DFT results

Compound	Space group	Case	Theory	Remark	Result
interstitial O near the interface of Al2SiO5 on GaN(0001)	-	1.3 Å into the GaN from interface 2, the N face, (000-1), of GaN against Al2SiO5, bonded to 4 Ga at charge +2, bonded to 3 Ga at charge -2	hybrid DFT (HSE06)	one site in one model; a metastable level; includes a wider rearrangement of the stack; the defect moves or rebonds away from this site; its depth differs with its charge; this method missed its lab check; includes rebonding	mass-weighted distortion ΔQ (+2/+1) 17.0 amu^½ Å
Si2N2O	Cmc21	Sb on Si's site, net spin 1 μB at charge -2 and 0 μB at charge -3, in a metastable form at charge -3	hybrid DFT (HSE06)	one charge is never the lowest (negative U); the same atoms are lower as another defect	total mass-weighted distortion ΔQ (-2/-3) 2.92 amu^½ Å; largest atomic displacement between the -2 and -3 charge states 0.46 Å
cubic yttria	Ia-3	Y vacancy, on the Y site with 6 O neighbours at a mean 2.28 Å, net spin 3 μB at charge +2 and 2 μB at charge +1	DFT (r2SCAN)	the spin is unsure; one charge would lose its carrier to a band	total mass-weighted distortion ΔQ (+2/+1) 1.96 amu^½ Å; largest atomic displacement between the +2 and +1 charge states 0.08 Å
rhombohedral perovskite LAO	-	Mn substituting for Al, net spin 4 μB at charge 0 and 5 μB at charge -1	hybrid DFT (HSE06)	-	total mass-weighted distortion ΔQ (0/-1) 3.12 amu^½ Å; largest atomic displacement between the 0 and -1 charge states 0.17 Å